compound & symmetry & case & functional & result \\
\hline
C18H18Br2N2O2 & P-1 & P = 2 GPa & r²SCAN+D3(BJ) & lowest zone-centre optic mode frequency (negative when imaginary) 53.21 cm^-1 \\
CoNiCu3 & Imm2 & - & DFT (PBEsol) & ΔH_f 0.11 eV/atom \\